When the transition state in the aqueous cleavage of the Mo-O bond of MoO2(OH)-OMoO2OH (a cluster model of MoO3) by water (helped by NH3) (3 further explicit waters, etchant at 1 mol/L, hydrolysis; at this point: Mo-O breaks and H transfer) is calculated with ωB97M-V/SMD//B3LYP-D4, the Mo-O Wiberg bond order (bond to the leaving group) is 0.11, the intrinsic atomic orbital charge on the central Mo is 1.90 e and the intrinsic atomic orbital charge on the leaving O is -0.79 e. We ran DFT-r2SCAN on Mg at the coincidence interface of Cu(111) with Ru(0001) (one solute atom per 0.72 nm², matched at 13:12 surface cells, rotated by 16.1°, Ru strained by -2.7% and -2.7%) (remark: not checked against measurements; an idealized interface, with no sites tried inside the Ru; the conductor would break within itself first) and found that its free-surface segregation energy from a substitutional site in bulk Cu (negative if bound) (solute on the Cu fracture surface) is -0.59 eV. When the gas-phase reaction Li(acac) + H2O → Li(OH) + Hacac (acac: acetylacetonato) is calculated with CCSD(T)//PBE0-D3(BJ) (remark: not checked against measurements), the reaction enthalpy at 298 K is 145.6 kJ/mol. When an N atom (bonded to H and 2 Si, and to Ta of the surface) of intact adsorbed SiMe3(NHSiMe3) on bare, distorted (100) surface of cubic TaN (coverage 0.65 per nm²) is calculated with RPBE ΔSCF on r2SCAN+rVV10 geometries (remark: its lab check passed, but had no case like this; the thin slab distorts; the surface is metastable, as it has a lower form; the slab is probably too thin, so it may be 0.4 eV off; at best metastable, as a reacted form is lower; the hole is probably overscreened in this small cell), the core-level N 1s binding energy (from the Fermi level, calibrated to one measured line) is 399.71 eV and the core-level N 1s binding-energy shift (relative to the substrate's own line) is 1.26 eV.